Computed values

N_O defect in amorphous InGaZnO₄ with a low mass density of 5.24 g cm⁻³, mean over sites / DFT (r2SCAN) (remark: a learned potential made the glass; not checked against measurements, and a related check on crystals missed) / reaction energy for filling the oxygen vacancy with ½N₂ (charge state 0 → -1, Fermi level at the CBM, negative if favorable): 0.34 eV / reaction energy for filling the oxygen vacancy with ½N₂ (charge state +2 → -1, Fermi level at the CBM, negative if favorable): 0.32 eV